Calculated properties

Task: estimate the DFT (PBE) result for TaNbCo4 (space group P-3m1) ((0001) biaxial strain, ε = +2%).
Answer: strain normal to the (0001) plane -1.460 %

Task: estimate the DFT (PBEsol) result for Ti6VC2N5 (space group R3m) ((0001) biaxial strain, ε = +1.5%).
Answer: strain normal to the (0001) plane -0.939 %